Crystal	Symmetry	Method	Result
tetragonal YAgGa$_6$	P4/mmm	r2SCAN	unscreened Drude plasma energy 4.53 eV; lowest unscreened intraband plasma energy over electric-field directions 3.55 eV; energy of the lowest plasmon mode 13.43 eV; plasmonic quality factor −ε$_1$/ε$_2$ at 633 nm 0.08; solar absorptance of an opaque sample 32 %; visible light transmittance of a 10 nm film 15 %
Hf2Ti4In3	C2/m	r2SCAN	maximum integrated spin magnetization within an atomic sphere 1.06 μ_B